DFT results

Formula, Space group, System, Theory, Remark, Median heat-carrier MFP [nm], Thermal-conductivity-weighted median phonon group velocity [km/s], Median phonon lifetime (heat-carrying modes) [ps]
cubic NiHfGe, No. 216, at 600 K, DFT-r2SCAN, -, 55, 2.8, 17
perovskite KCuF3, I4/mcm, at 300 K, DFT-r2SCAN, -, 4.1, 2.5, 1.5
hexagonal Au2Nb, No. 191, at 600 K, DFT-r2SCAN, "These force constants put the top of the spectrum at 198 cm⁻¹, where frozen waves give 189, so the fit is doubtful", 8.7, 2.5, 3.3
tetragonal VFeSe2, No. 115, at 600 K, r2SCAN+rVV10, -, 22, 2.1, 8.9